Simulation summary

| crystal | space group | functional | largest atom-resolved magnetic moment [Bohr magnetons] | volume magnetization μ$_{0M}$ [T] | magnitude of the spin polarisation of the Fermi-level density of states [%] | energy gain of the FM state over the most stable alternative spin configuration [meV per magnetic atom] |
|---|---|---|---|---|---|---|
| MnFeCo2 | Fm-3m | r²SCAN | 3.14 | 2.31 | 29 | 243 |